Computed values

YMn₂Ge₂ in Fmmm, #69 | DFT-PBEsol | lattice constant a 5.491 Å | lattice constant b 5.494 Å | lattice constant c 10.69 Å | density 7.084 g/cm³ | mean distance to the nearest neighbour 2.519 Å | mean distance from Mn to its 4 nearest neighbours 2.392 Å [expt.: YMn2Ge2 (ThCr2Si2 type, I4/mmm): density 6.63 g/cm³ (powder, 293 K, from lattice constants, neutron diffraction)]
Sc4GaGeC2 in P-6m2 | DFT (r2SCAN) | lattice constant a 3.308 Å | lattice constant c 14.32 Å | density 4.236 g/cm³ | mean distance to the nearest neighbour 2.461 Å | shortest distance between two atoms 2.270 Å
ordered LaIn₀.₂₅Ga₀.₇₅ in R3̄m, #166 | DFT (r2SCAN) | lattice constant a 5.399 Å | lattice constant c 26.46 Å | density 6.560 g/cm³ | mean distance to the nearest neighbour 3.238 Å | shortest distance between two atoms 3.181 Å
stannite Cu₂ZnSiTe₄ in I4̄2m, #121, Se atom occupying a Cu lattice site, 1 of 10 replaced | DFT (r2SCAN) | lattice constant a 5.947 Å | lattice constant c 12.21 Å | change in volume per atom 1.587 %
hexagonal ZnIn2S4 in P-3m1, Pb substituting for In (6-fold site), 1 in 12 | r²SCAN+D3(BJ) | lattice constant a 3.899 Å | lattice constant c 24.75 Å | mean distance from the doped site to its 6 nearest neighbours 2.826 Å | change in volume per atom 0.844 %
Hf₃Pt₂PdZnIn₂, (010)-oriented film, film thickness ca. 13 Å, Miller–Bravais indices {10-10} in the underlying hexagonal lattice | DFT-PBEsol | lattice constant a 3.404 Å | lattice constant b 7.400 Å | mean distance to the nearest neighbour 2.661 Å | height between the outermost atoms 10.86 Å
CoNi₃B₂ in Fmm2, #42, Fe atom occupying a Co lattice site, 25% Fe substitution | DFT (r2SCAN) | lattice constant a 4.179 Å | lattice constant b 7.064 Å | lattice constant c 6.990 Å | mean distance from the doped site to its 15 nearest neighbours 2.462 Å | change in volume per atom 0.630 %
PbB₂ZrO₆ in R3̄, #148, Ga atom occupying a Pb lattice site, 1 of 7 replaced | DFT (r2SCAN) | lattice constant a 5.055 Å | lattice constant c 16.54 Å | mean distance from the doped site to its 6 nearest neighbours 2.444 Å | change in volume per atom -1.748 %
MgHg₃SeTe₃ in R3m, #160, S atom occupying a Te lattice site (next to 1 Hg and 3 Mg), 1 of 12 replaced | DFT (r2SCAN) | lattice constant a 4.538 Å | lattice constant c 44.16 Å | mean distance from the doped site to its 4 nearest neighbours 2.557 Å | change in volume per atom -2.233 %
LiC2H3O5 in P1 | DFT-PBEsol | lattice constant a 3.430 Å | lattice constant b 5.061 Å | lattice constant c 6.091 Å
V₃P in Pm3̄n, #223 | DFT (r2SCAN) | lattice constant a 4.605 Å | density 6.252 g/cm³ | mean distance to the nearest neighbour 2.370 Å | mean distance from P to its 12 nearest neighbours 2.574 Å
Ba3Pd7In2 in C2/m, Pb substituting for In, 1 in 6 | DFT-PBEsol | lattice constant a 10.04 Å | lattice constant b 5.786 Å | lattice constant c 9.379 Å | mean distance from the doped site to its 6 nearest neighbours 2.757 Å | change in volume per atom 0.554 %